Simulation summary

| Crystal | Space group | Case | Method | Remark | Result |
|---|---|---|---|---|---|
| TaSi2C3 | P3m1 | uniaxial strain ∥ [0001]: +2% | r2SCAN meta-GGA | - | volume per atom 11.8 Å3/atom |
| inverse Heusler Fe2CoSi | F-43m | -0.75% biaxial strain in the (001) plane | r2SCAN meta-GGA | without LO-TO splitting | highest optical phonon frequency at Γ 347 cm-1 |
| CaYSbS | R3m | - | PET-OMAD-S (machine-learned potential) | - | volume per atom 25.6 Å3/atom |
| CuAu-ordered CuAlSe2 | P-4m2 | +0.8% uniaxial strain along [110] | vdW-DF-cx | doubtful: differences from other cells or methods may come from unequal k-meshes, smearings or other settings | strain energy E_s 0.305 meV atom⁻¹ |
| ZrPd2Au | I4/mmm | - | r2SCAN meta-GGA | - | density of electronic states g(E) within roughly 0.2 eV on either side of the Fermi level 0.322 states/eV per atom; mean Fermi velocity ⟨v_F⟩ 6.041 10⁵ m/s |
| W3MoSe8 | P-6m2 | - | rVV10 | - | volume per atom 21.4 Å3/atom |
| BeMg4Se5 | I-4 | - | DFT (PBEsol) | - | volume per atom 24.0 Å3/atom |
| Cd3Nd | Fm-3m | - | PBEsol+U | not the ground state; doubtful: the run may have ended in a false, metastable or unconverged electronic or spin state | magnetization M 1.00 μB per atom |
| TiAgCl6 | P-1 | - | HSE06 hybrid DFT | doubtful: it relaxed to a cell whose proportions differ from the given one's by over 8% | volume per atom 29.4 Å3/atom |
| Ba3Lu4O9 | R3 | -1.2% biaxial strain in the (10-10) plane | r2SCAN meta-GGA | without LO-TO splitting | highest optical phonon frequency at Γ 700 cm-1 |
| CsSeO4 | P-1 | - | HSE06 hybrid DFT | without LO-TO splitting | highest optical phonon frequency at Γ 984 cm-1 |
| Cu2HgGeS2Se2 | Fmm2 | - | HSE06 hybrid DFT | - | computed minimum vertical band gap 0.890 eV; hole conductivity effective mass (directional harmonic mean) 1.208 mₑ |
| Mg3Au2Cu | Cmmm | - | r²SCAN+rVV10 | - | volume per atom 16.6 Å3/atom |
| Y6Zn3AlGa2 | Immm | +2.4% uniaxial strain along [001] | PET-OMat-S (machine-learned potential) | - | strain energy E_s 3.757 meV atom⁻¹; uniaxial tensile stress (negative in compression) 2.167 GPa |
| Pb6S5Se | P-3m1 | - | DFT (PBEsol) | without LO-TO splitting | highest optical phonon frequency at Γ 230 cm-1 |
| Co2SbAsS2 | P2_1 | uniaxial strain ∥ [001]: +1% | r2SCAN meta-GGA | - | strain energy E_s 1.376 meV atom⁻¹; uniaxial tensile stress (negative in compression) 2.814 GPa |